DFT results

EuZrS3 (Pnma); r2SCAN; gap slope with pressure: 3.1 meV/GPa; calculated gap slope with log volume: -0.23 eV; calculated least direct gap slope with log volume: -0.23 eV; log moment slope with log volume: 0.04; hydrostatic bulk modulus: 73.1 GPa
Cd2ZnO3 (Imm2); r2SCAN; gap slope with pressure: -1.2 meV/GPa; calculated gap slope with log volume: 0.14 eV; calculated least direct gap slope with log volume: 0.14 eV; hydrostatic bulk modulus: 119 GPa
Bi3B5O12 (Pnma); r2SCAN+rVV10; gap slope with pressure: -30.7 meV/GPa; calculated gap slope with log volume: 2.33 eV; calculated least direct gap slope with log volume: 2.17 eV; hydrostatic bulk modulus: 75.8 GPa
C14H12InN5O8 (Aea2); r2SCAN+rVV10; gap slope with pressure: -14.1 meV/GPa; calculated gap slope with log volume: 0.24 eV; calculated least direct gap slope with log volume: 0.00 eV; hydrostatic bulk modulus: 17.1 GPa